We ran AM05 on RbBrF6 (R-3m) and found that its theoretical direct gap E_g,dir is 4.200 eV.
When MgLaCuP2 (P3m1) is calculated with PET-MAD-S 1.6 (machine-learned potential), the G_Hill is 42.74 GPa, the aggregate Young's modulus Y (VRH) is 107.5 GPa, the C11 is 139.7 GPa, the C12 is 39.69 GPa, the C13 is 48.36 GPa and the C33 is 114.8 GPa.